Simulation summary

* HgIn₂O₄ (Fd3̄m): HSE06 hybrid DFT calculated electronic band gap 1.6 eV
* ErCu₂ScTe₄ (P3m1): r²SCAN+rVV10 (remark: 4f levels left out) calculated electronic band gap 0.5 eV
* YBiSe₃ (R3m): HSE06+D3 calculated electronic band gap 1.4 eV
* Ba₂₄VMo₇O₄₈ (P1): HSE06 hybrid DFT calculated electronic band gap 2.4 eV